First-principles data

PBEsol on r²SCAN geometries run on amorphous Pd78Cu6Si16 with one Pd atom replaced by Pt, average over sites (remark: not checked against measurements; a learned potential made the glass; some hops end in hardly any well; sites were chosen for an easy hop of the host's atom) finished: migration barrier into a neighboring Pd vacancy = 0.48 eV
PBEsol on r²SCAN geometries run on amorphous Pd80Si20 with one Pd atom replaced by W, average over sites (remark: not checked against measurements; a learned potential made the glass; sites were chosen for an easy hop of the host's atom) finished: migration barrier into a neighboring Pd vacancy = 0.50 eV